Computed values

| Crystal | Space group | Theory | Mean atomic volume [Å³/atom] |
|---|---|---|---|
| CoNi3Cu2 | P4mm | EAM (force field) | 11.2 |
| Bi2YInO6 | Pc | GGA-PBEsol | 14.5 |